DFT results

We ran PBEsol on IrPtNi3Al5 (P4mm, tetragonal) (-1.2% isotropic strain within the (001) plane) and found that its DOS near EF (about ±0.2 eV) is 0.341 states/eV per atom, its strain energy is 1.673 meV/atom and its half-trace of the in-plane stress tensor (compression negative) is -1.594 GPa. When Ag2AsOF5 (Imm2, orthorhombic) (-1% isotropic strain within the (001) plane) is calculated with PBEsol, the absorption edge at α = 10 μm⁻¹ is 5.051 eV, the reflectance (589 nm) is 7.109 %, the index of refraction at 589 nm is 1.722, the optical constant k at λ = 589 nm is 0.076, the index of refraction at 193 nm is 1.871 and the optical constant k at λ = 193 nm is 0.444. We ran LDA on Mg5HgS4Se2 (P3m1, trigonal) and found that its computed energy band gap is 1.16 eV. We ran GFN1-xTB (tight binding) on ordered WS0.75Se1.25 (Pm, monoclinic) (-0.8% isotropic strain within the (001) plane) (remark: doubtful: it relaxed to a cell whose proportions differ from the given one's by over 8%) and found that its cell volume per atom is 17.8 A^3/atom. When SrAl2S4 (I422, tetragonal) is calculated with HSE06, the length of lattice vector a is 7.499 Å, the unit-cell parameter c is 5.886 Å, the density is 2.708 g cm⁻³ and the average distance from each atom to its closest neighbor is 2.387 Å. When Na2MgGeS4 (I-42m) is calculated with HSE06, the electron effective mass is 0.56 m₀. When ordered Sn0.1Ge0.3Si0.6 (R3m, rhombohedral) is calculated with r2SCAN, the length of lattice vector a is 3.974 Å, the unit-cell parameter c is 48.78 Å, the density is 3.772 g cm⁻³ and the average distance from each atom to its closest neighbor is 2.398 Å. We ran r2SCAN on Mn3ZnC2 (P63/mmc, hexagonal) (AFM, alternating (11-20) planes) and found that its DOS near EF (about ±0.4 eV) is 0.395 states/eV per atom, its maximum atom-resolved spin moment is 2.618 μ_B and its energy difference ΔE with respect to the ferromagnetically initialised state is 48.36 meV per Mn atom. We ran HSE06 on In2Se (Fmm2) and found that its computed energy band gap is 0.00 eV. We ran r2SCAN on GeIrSi (Pnma) and found that its cell volume per atom is 15.5 A^3/atom. When Al2CS (P-4m2, tetragonal) is calculated with PBEsol, the incompressibility is 118 GPa. When ordered W0.5Mo0.5O3 (P4/mmm, tetragonal) (at 7.5 GPa) is calculated with r2SCAN, the cell volume per atom is 13.3 A^3/atom.